compound & method & remark & result \\
\hline
hexagonal Li$_3$P(0001) on rhombohedral NiBr$_2$(0001) & r2SCAN+rVV10 & - & work of separation 0.41 J m⁻²; minimum atom–atom distance between film and substrate 2.71 Å; dipole-induced potential shift at the interface -1.77 eV \\
tetragonal Hf$_3$Ge$_2$(110) on orthorhombic FeAl$_6$(001) & r2SCAN+rVV10 & - & work of separation 3.20 J m⁻²; minimum atom–atom distance between film and substrate 2.48 Å; contact potential difference (CPD) 0.02 eV \\
Cmce Ba2PdF6(100) on I4/mmm Ba2SnO4(001) & r2SCAN+rVV10 & - & work of separation 1.02 J m⁻²; minimum atom–atom distance between film and substrate 2.50 Å; dipole-induced potential shift at the interface 1.54 eV \\
cubic Y$_2$O$_3$(110) on rhombohedral InSe(0001) & r2SCAN+rVV10 & - & work of separation 0.37 J m⁻²; minimum atom–atom distance between film and substrate 2.83 Å; dipole-induced potential shift at the interface -0.37 eV \\
Fddd TiSi2(001) on R-3m BaSiF6(11-20) & r2SCAN+rVV10 & this method failed a lab check: work of separation & work of separation 0.52 J m⁻² \\
α-Ta(110) on cubic Cu$_3$NbSe$_4$(110) & r2SCAN+rVV10 & this method failed a lab check: work of separation & work of separation 2.57 J m⁻² \\
tetragonal Nb$_3$Si$_2$(110) on cubic GaP(110) & r2SCAN+rVV10 & this method failed a lab check: work of separation & work of separation 2.78 J m⁻² \\
rhombohedral LaCuO$_3$(01$\bar{1}$2) on MAX-phase Zr$_2$InN(0001) & r2SCAN+rVV10 & - & work of separation 9.44 J m⁻²; minimum atom–atom distance between film and substrate 1.99 Å; contact potential difference (CPD) 1.93 eV \\
orthorhombic Sc$_2$Se$_3$(001) on cubic ZnSe(110) & r2SCAN+rVV10 & - & work of separation 0.96 J m⁻²; minimum atom–atom distance between film and substrate 2.45 Å; dipole-induced potential shift at the interface -0.38 eV \\
orthorhombic V$_6$Si$_5$(110) on palmierite-type Sr$_3$V$_2$O$_8$(01$\bar{1}$2) & r2SCAN+rVV10 & this method failed a lab check: work of separation & work of separation 0.99 J m⁻² \\
Mo(110) bonded to pseudobrookite-structured Ta$_3$N$_5$(011) & r2SCAN+rVV10 & this method failed its lab check & work of separation 2.58 J m⁻²; work of adhesion (capped at twice the metal surface energy) 2.58 J m⁻²; wetting angle 104 deg \\
tetragonal HfO$_2$(001) on monoclinic ScNbO$_4$(010) & r2SCAN+rVV10 & - & work of separation 2.05 J m⁻²; minimum atom–atom distance between film and substrate 2.23 Å; dipole-induced potential shift at the interface 0.95 eV \\